DFT results

With RPBE on r2SCAN geometries, we obtain for dissolved Mn in ScAl (space group Pm-3m) (rich limits set by the pure elements or spontaneous vacancies, ignoring other compounds) (remark: the same calculation in r2SCAN missed its lab check; this route is in doubt) an equilibrium activation energy of diffusion by Sc vacancies, from its most stable site (Sc-rich) of 3.39 eV, an equilibrium activation energy of diffusion by Al vacancies, from its most stable site (Sc-rich) of 2.82 eV, an equilibrium activation energy of diffusion by Sc vacancies, from its most stable site (Al-rich) of 1.50 eV and an equilibrium activation energy of diffusion by Al vacancies, from its most stable site (Al-rich) of 4.40 eV.